First-principles data

| formula | symmetry | system | functional | lattice parameter a [Å] | c [Å] | mean dopant–neighbour distance over the 3 closest atoms [Å] | relative change in volume per atom [%] |
|---|---|---|---|---|---|---|---|
| Sn4SSe7 | P3m1 | As substituting for Se (site 5 of 7), 1 in 21 | PBE+D3(BJ) | 3.848 | 23.07 | 2.710 | -1.993 |